Computed values

- bixbyite Y2O3, Al_Y–N_O complex, charge +2, spin 1/2, on the Y site with 6 O at a mean 2.28 Å, about C1 symmetry, nucleus: Y with 6 O at 2.19 to 2.44 Å, 3.35 Å from the atom with the most spin: PBEsol on HSE06 geometries (remark: the isotropic part lacks core polarization) isotropic HFCC of ⁸⁹Y -7.27 MHz, A_dip(⁸⁹Y) (A∥ = A_iso + 2A_dip) -1.04 MHz